Calculated properties

## Ca2 O6 Pd1 Ti1 (No. 146)
DFT (r2SCAN) results
volume: 12 Å³ per atom

## Cu1 Mg6 Pb2 (No. 189)
DFT (r2SCAN) results
volume: 22 Å³ per atom